crystal	system	method	TS bond length of the new In-N bond [Å]	TS bond length of the new H-O bond [Å]	TS bond length of the new H-C bond [Å]	saddle-point distance R(N···H) of the bond broken in the reaction [Å]	saddle-point distance R(O···H) of the bond broken in the reaction [Å]	saddle-point distance R(In···C) of the bond broken in the reaction [Å]
α-cristobalite SiO2(101) slab with 4.9 single Si–OH groups per square nanometer of surface	reaction O-InMe2* + MeNH2 → O-InMe(NHMe)* + CH4 (co-reactant's ligand exchange; following O-H* + InMe3 → O-InMe2* + CH4; the grafted In is bonded to one O and one OH of the surface), simulation cell of area 1.63 nm²	r2SCAN+rVV10	2.29	1.82	1.33	1.03	1.34	2.38